CrH3 (chromium(III) hydride) in R-3c by r2SCAN → largest atomic moment 2.18 μB, magnetisation 0.00 T, lead of parallel spins over the best other order -166 meV per magnetic atom
Sr2Ni5O10Br2 in P-1 by r²SCAN+rVV10 → energy of formation -1.48 eV/atom
MnO (manganous oxide) in P6_3/mmc by PBE+U → energy of formation -1.96 eV/atom; vs experiment: MnO (Fm-3m): formation enthalpy = -383 kJ/mol
B2CN2 in R3m by r2SCAN → density 3.49 g/cm³, energy above competing phases 157 meV/atom, cohesive energy 6.86 eV/atom
BeCrO3H in P-3m1 by r²SCAN+rVV10 → largest atomic moment 2.35 μB, magnetisation 0.00 T, lead of parallel spins over the best other order -82 meV per magnetic atom
Na3LaO3 in Pm-3m by r2SCAN → change of the gap with temperature near 300 K at a fixed lattice, with r2SCAN's phonons -0.283 meV/K
Ni5SbO8 in Immm by r²SCAN+U → density 6.05 g/cm³, energy above competing phases 68 meV/atom
Ba2MnUO6 in Fm-3m by r²SCAN+U → largest atomic moment 4.17 μB, magnetisation 0.38 T, lead of parallel spins over the best other order 1 meV per magnetic atom
MnPdF4 in Pmmm by r²SCAN+U → energy of formation -2.19 eV/atom
LuS2 in P2_1/c by PBE → energy of formation -1.61 eV/atom
YOBr in Pmmn by HSE06 → calculated least direct gap 5.70 eV
Ag12Te5S2 in P-3m1 by PBE → density 7.47 g/cm³, cohesive energy 2.50 eV/atom, states at Fermi level 0.38 per eV per atom
NaB2F7 in Cc by PBE → density 1.94 g/cm³, energy above competing phases 10 meV/atom, cohesive energy 5.06 eV/atom
Hf3PdAu2Al3 in I-4m2 by r2SCAN → volume 20.1 Å³/atom
Li4Pt2PbSi in I-42d, no spin by r2SCAN → density 9.24 g/cm³, cohesive energy 3.77 eV/atom, states at Fermi level 0.29 per eV per atom
chalcopyrite NaPN2 in I-42d by PBE → bulk modulus 130 GPa
Li2BaCdBi2 in Amm2 by r2SCAN → calculated least direct gap 0.26 eV
TlBa2BiO6 in Fm-3m by r2SCAN → volume 15.9 Å³/atom
Ra2SrMoO6 in Fm-3m by r2SCAN → density 7.44 g/cm³, cohesive energy 5.56 eV/atom
Co2IO6 in P-31c by r2SCAN → energy of formation -0.80 eV/atom
Tl3CdSbO5 in P-1 by r²SCAN+rVV10 → volume 17.8 Å³/atom
MgNi4Ga3 in Im-3m by r2SCAN → energy of formation -0.34 eV/atom
Li2MnF6 in P6222, temperature: 800 by PET-OMat, by classical dynamics at 300 K → linear thermal expansion at 300 K in dynamics under a universal potential 1.4 10⁻⁶/K
Cs3BP2 in Immm by PBE → energy of formation -0.41 eV/atom
NiTcO3 in R32, transition: Néel by PBE force theorem, Monte Carlo → Néel temperature by the force theorem 668 K
Sr2AlSbO6 in Fm-3m by r2SCAN → calculated least direct gap 3.09 eV
MgMnNi2 in Fm-3m by PBE → largest atomic moment 3.40 μB, magnetisation 1.01 T, size of the spin polarisation at Fermi level 40 %, lead of parallel spins over the best other order 34 meV per magnetic atom
quadruple perovskite Cu3CdFe4O12 by r2SCAN → largest atomic moment 3.14 μB, magnetisation 0.80 T, size of the spin polarisation at Fermi level 74 %
BiTh2ON in Cmme by r²SCAN+rVV10 → energy of formation -2.42 eV/atom
Bi2O2S (bismuth oxysulphide) in Pnma by r²SCAN+rVV10 → volume 17.6 Å³/atom
LiCuB2Se4 in I-4 by r²SCANh → energy of formation -0.45 eV/atom
CaIr2In in Pmma by r2SCAN → calculated band gap 0.00 eV